[PBEsol+DMFT] Sc4Ru3Co (space group Fmmm, no. 69): largest long-lived d-shell local moment in the paramagnetic state = 0.254 μB, largest instantaneous d-shell magnetic moment = 1.430 μB, quasiparticle mass enhancement factor m*/mb = 1.191
[PBEsol+DMFT] FeRhAl2 (space group P4/mmm), (110) surface, 4.1 Å film: largest long-lived d-shell local moment in the paramagnetic state = 1.864 μB, largest instantaneous d-shell magnetic moment = 2.301 μB
[PBEsol+DMFT] BaCoS2O8 (space group C2/m, no. 12), neutral He at an interstitial site (He_i), calculated in a cell of 36 atoms: largest long-lived d-shell local moment in the paramagnetic state = 2.876 μB, largest instantaneous d-shell magnetic moment = 2.898 μB
[PBEsol+DMFT] PtNiCu2 (space group I4/mmm, no. 139), Co-for-Ni substitution (Co_Ni), 1 in every 8 substituted: largest long-lived d-shell local moment in the paramagnetic state = 1.677 μB, largest instantaneous d-shell magnetic moment = 1.879 μB
[PBEsol+DMFT] FePt3 (space group P4/mmm, no. 123): largest long-lived d-shell local moment in the paramagnetic state = 2.871 μB, largest instantaneous d-shell magnetic moment = 3.020 μB
[PBEsol+DMFT] alpha-NiMoO4, Ga-for-Ni substitution (Ga_Ni) (site 1 of 2), 1 in every 4 substituted: largest long-lived d-shell local moment in the paramagnetic state = 1.841 μB, largest instantaneous d-shell magnetic moment = 1.897 μB
[PBEsol+DMFT] CsRbMgCrH6 (space group P3m1, no. 156): largest long-lived d-shell local moment in the paramagnetic state = 2.225 μB, largest instantaneous d-shell magnetic moment = 2.509 μB
[PBEsol+DMFT] CoIn5 (space group I4/mcm), (100) surface, 3.5 Å film: largest long-lived d-shell local moment in the paramagnetic state = 0.331 μB, largest instantaneous d-shell magnetic moment = 1.419 μB, quasiparticle mass enhancement factor m*/mb = 1.200
[PBEsol+DMFT] Sc2FeS4 (space group I41/amd): largest long-lived d-shell local moment in the paramagnetic state = 3.366 μB, largest instantaneous d-shell magnetic moment = 3.439 μB
[PBEsol+DMFT] Pt3Ni (space group I4/mmm): largest long-lived d-shell local moment in the paramagnetic state = 0.356 μB, largest instantaneous d-shell magnetic moment = 1.052 μB, quasiparticle mass enhancement factor m*/mb = 1.368
[PBEsol+DMFT] Mg2FeCo3 (space group R-3m, no. 166): largest long-lived d-shell local moment in the paramagnetic state = 1.833 μB, largest instantaneous d-shell magnetic moment = 2.311 μB
[PBEsol+DMFT] Mo2Si3C5 (space group Imm2, no. 44): largest long-lived d-shell local moment in the paramagnetic state = 0.193 μB, largest instantaneous d-shell magnetic moment = 1.737 μB, quasiparticle mass enhancement factor m*/mb = 1.140
[PBEsol+DMFT] PtCoCu2Al4 (space group I4/mmm): largest long-lived d-shell local moment in the paramagnetic state = 0.322 μB, largest instantaneous d-shell magnetic moment = 1.360 μB, quasiparticle mass enhancement factor m*/mb = 1.313
[PBEsol+DMFT] MnFe5Al6 (space group Cmmm, no. 65), (010) facet, 6.1 Å thick film: largest long-lived d-shell local moment in the paramagnetic state = 2.796 μB, largest instantaneous d-shell magnetic moment = 3.089 μB
[PBEsol+DMFT] Li2RhGa (space group F-43m, no. 216), neutral missing Rh atom (v_Rh), calculated in a cell of 32 atoms: largest long-lived d-shell local moment in the paramagnetic state = 0.050 μB, largest instantaneous d-shell magnetic moment = 1.099 μB
[PBEsol+DMFT] Rb2NaMnF6 (space group I4/mmm, no. 139): largest long-lived d-shell local moment in the paramagnetic state = 3.915 μB, largest instantaneous d-shell magnetic moment = 3.962 μB
[PBEsol+DMFT] Ca2MnNi4As3 (space group P-4m2, no. 115) (remark: not the ground state): largest long-lived d-shell local moment in the paramagnetic state = 3.656 μB, largest instantaneous d-shell magnetic moment = 3.776 μB
[PBEsol+DMFT] NbFe2Pd (space group P4/mmm, no. 123): largest long-lived d-shell local moment in the paramagnetic state = 1.226 μB, largest instantaneous d-shell magnetic moment = 2.116 μB
[PBEsol+DMFT] Ni3CuAl2 (space group P4/mmm), (110) surface, 4.1 Å film: largest long-lived d-shell local moment in the paramagnetic state = 0.055 μB, largest instantaneous d-shell magnetic moment = 0.961 μB, quasiparticle mass enhancement factor m*/mb = 1.261
[PBEsol+DMFT] Ti10Si7 (space group P-31m, no. 162): largest long-lived d-shell local moment in the paramagnetic state = 0.163 μB, largest instantaneous d-shell magnetic moment = 1.645 μB
[PBEsol+DMFT] HfMoSi (space group Pnma, no. 62): largest long-lived d-shell local moment in the paramagnetic state = 0.067 μB, largest instantaneous d-shell magnetic moment = 1.725 μB
[PBEsol+DMFT] Ti2CoNi2Si4 (space group P3m1, no. 156), (11-20) facet, 3.8 Å thick film: largest long-lived d-shell local moment in the paramagnetic state = 0.311 μB, largest instantaneous d-shell magnetic moment = 1.632 μB, quasiparticle mass enhancement factor m*/mb = 1.210
[PBEsol+DMFT] fluorite-type PtSn2 (space group Fm-3m), Pd substituting for Sn, 1 in 16: largest long-lived d-shell local moment in the paramagnetic state = 0.009 μB, largest instantaneous d-shell magnetic moment = 0.643 μB
[PBEsol+DMFT] BaCaNi2Si2 (space group P4mm, no. 99): largest long-lived d-shell local moment in the paramagnetic state = 0.062 μB, largest instantaneous d-shell magnetic moment = 0.970 μB